Simulation summary

According to DD-PBE0 on HSE06 geometries, a native N interstitial (Nᵢ) in beta-trisilicon tetranitride (charge +2, spin 1/2, about Cs symmetry, nucleus: Si with 4 N at 1.67 to 1.74 Å, 1.74 Å from the atom with the most spin) has a Voronoi spin population of the atom of -0.002 electrons.
According to DD-PBE0 on HSE06 geometries, Zn on Si's site next to Zn on Si's site in diamond cubic Si [Fd-3m] (charge +1, spin 1/2, about C2h symmetry, nucleus: Si with 4 Si at 2.35 to 2.36 Å, 5.9 Å from the atom with the most spin, mean of 4 alike) (remark: probably depends on the cell's size; sensitive to the k-mesh) has a Voronoi spin population of the atom of 0.007 electrons.